[DFT-r2SCAN] TiSi in No. 62, Sb diffusing by the vacancy mechanism, on the Si site, paired with a V_Si, axes b < c < a: Bader charge on Sb in the most stable configuration = -1.28 e, m_Sb, lowest-energy state = 0.02 μB, relaxation volume in the lowest-energy state = 5.6 Å³, shortest Sb-Si distance in the lowest-energy state = 2.59 Å, shortest Sb-Ti distance in the lowest-energy state = 2.62 Å